ScSrGe in P4/nmm by r2SCAN → average Bader volume per Sr atom 22.7 Å3, average Bader volume per Sc atom 14.6 Å3, average Bader volume per Ge atom 45.2 Å3
PbKRb2Cl6 in P21/c by r²SCAN+rVV10 → average Bader volume per Rb atom 28.9 Å3, average Bader volume per K atom 20.5 Å3, average Bader volume per Pb atom 19.9 Å3, average Bader volume per Cl atom 36.6 Å3
Ti5Si2As2 in Cmce by r2SCAN → average Bader volume per Ti atom 10.7 Å3, average Bader volume per Si atom 20.2 Å3, average Bader volume per As atom 23.8 Å3
Au2CuLa4Sb8 in I-42m by r²SCAN+rVV10 → average Bader volume per La atom 22.6 Å3, average Bader volume per Cu atom 14.7 Å3, average Bader volume per Au atom 24.4 Å3, average Bader volume per Sb atom 31.6 Å3
Mn2CrO6 in P-31m by r²SCAN+U → average Bader volume per Mn atom 6.5 Å3, average Bader volume per Cr atom 7.2 Å3, average Bader volume per O atom 10.5 Å3
V4SbSe8 in I-4m2 by r2SCAN → average Bader volume per V atom 10.8 Å3, average Bader volume per Sb atom 26.0 Å3, average Bader volume per Se atom 28.7 Å3
In4IrRuLa2 in Amm2 by r2SCAN → average Bader volume per La atom 22.9 Å3, average Bader volume per Ru atom 22.9 Å3, average Bader volume per Ir atom 25.8 Å3, average Bader volume per In atom 23.0 Å3
Pt3Sc4Ge in R-3m by r2SCAN → average Bader volume per Sc atom 10.4 Å3, average Bader volume per Pt atom 26.5 Å3, average Bader volume per Ge atom 22.9 Å3
Ni2K3O4 in P21/m by r²SCAN+U → average Bader volume per K atom 19.6 Å3, average Bader volume per Ni atom 12.8 Å3, average Bader volume per O atom 14.8 Å3
CdBiI in P21/m by r²SCAN+rVV10 → average Bader volume per Bi atom 39.4 Å3, average Bader volume per Cd atom 25.2 Å3, average Bader volume per I atom 42.5 Å3
SrAu6Ge4 in I-42m by r2SCAN → average Bader volume per Sr atom 19.0 Å3, average Bader volume per Au atom 23.6 Å3, average Bader volume per Ge atom 17.5 Å3
SnPd3Sr2 in R-3m by r2SCAN → average Bader volume per Sr atom 18.5 Å3, average Bader volume per Pd atom 23.6 Å3, average Bader volume per Sn atom 24.1 Å3
V2I3Br3 in Pm by r²SCAN+U+rVV10 → average Bader volume per V atom 10.7 Å3, average Bader volume per I atom 43.5 Å3, average Bader volume per Br atom 35.8 Å3
Pb2CrO7Te in P21/c by r2SCAN → average Bader volume per Pb atom 23.4 Å3, average Bader volume per Cr atom 7.2 Å3, average Bader volume per Te atom 16.9 Å3, average Bader volume per O atom 15.5 Å3
Ti6Fe7Al16 in Fm-3m by r2SCAN → average Bader volume per Ti atom 12.6 Å3, average Bader volume per Fe atom 24.8 Å3, average Bader volume per Al atom 10.5 Å3
Al2ZnLa3 in P-3m1 by r2SCAN → average Bader volume per La atom 25.6 Å3, average Bader volume per Zn atom 26.1 Å3, average Bader volume per Al atom 30.9 Å3
SnNiMg4 in Immm by r2SCAN → average Bader volume per Mg atom 8.0 Å3, average Bader volume per Ni atom 34.8 Å3, average Bader volume per Sn atom 55.5 Å3
AgSc2 in Cmcm by r2SCAN → average Bader volume per Sc atom 15.5 Å3, average Bader volume per Ag atom 30.4 Å3
URh2Si2 in I4/mmm by r2SCAN → average Bader volume per U atom 19.9 Å3, average Bader volume per Rh atom 17.8 Å3, average Bader volume per Si atom 13.4 Å3
SnAu4Mg2Y in R-3m by r2SCAN → average Bader volume per Y atom 15.1 Å3, average Bader volume per Mg atom 6.3 Å3, average Bader volume per Au atom 28.5 Å3, average Bader volume per Sn atom 21.2 Å3
Co4LaSb12 in Im-3 by r2SCAN → average Bader volume per La atom 22.8 Å3, average Bader volume per Co atom 13.7 Å3, average Bader volume per Sb atom 25.8 Å3
Au4AgCu5 in P4/mmm by r2SCAN → average Bader volume per Cu atom 11.3 Å3, average Bader volume per Ag atom 16.4 Å3, average Bader volume per Au atom 18.0 Å3
AgHfGeO5 in C2/c by r2SCAN → average Bader volume per Ag atom 17.0 Å3, average Bader volume per Hf atom 9.8 Å3, average Bader volume per Ge atom 7.7 Å3, average Bader volume per O atom 14.0 Å3
AuCaBaSb in F-43m by r²SCAN+rVV10 → average Bader volume per Ba atom 26.1 Å3, average Bader volume per Ca atom 15.9 Å3, average Bader volume per Au atom 35.5 Å3, average Bader volume per Sb atom 43.9 Å3
AgPH2Se2 in C2/m by r²SCAN+rVV10 → average Bader volume per Ag atom 22.3 Å3, average Bader volume per P atom 12.3 Å3, average Bader volume per H atom 9.2 Å3, average Bader volume per Se atom 29.2 Å3
V4Ge2C in Pbam by r2SCAN → average Bader volume per V atom 10.4 Å3, average Bader volume per Ge atom 18.4 Å3, average Bader volume per C atom 11.1 Å3
SrHBr in P4/nmm by r2SCAN → average Bader volume per Sr atom 18.8 Å3, average Bader volume per H atom 11.9 Å3, average Bader volume per Br atom 34.8 Å3
Fe4NiMgO8 in C2/m by r²SCAN+U → average Bader volume per Mg atom 4.4 Å3, average Bader volume per Ni atom 8.4 Å3, average Bader volume per Fe atom 8.4 Å3, average Bader volume per O atom 12.5 Å3
PtCoTi2 in P4/mmm by r2SCAN → average Bader volume per Ti atom 9.9 Å3, average Bader volume per Co atom 16.6 Å3, average Bader volume per Pt atom 21.3 Å3
Fe2PdO in Ima2 by r2SCAN → average Bader volume per Fe atom 10.9 Å3, average Bader volume per Pd atom 18.9 Å3, average Bader volume per O atom 10.9 Å3
cesium molybdenyl iodate (CsMoO3(IO3)) in Pna21 by r2SCAN → average Bader volume per Cs atom 36.0 Å3, average Bader volume per Mo atom 9.2 Å3, average Bader volume per I atom 15.6 Å3, average Bader volume per O atom 15.7 Å3
EuLaGe2O7 in C2 by r2SCAN → average Bader volume per La atom 19.6 Å3, average Bader volume per Eu atom 16.0 Å3, average Bader volume per Ge atom 8.0 Å3, average Bader volume per O atom 16.5 Å3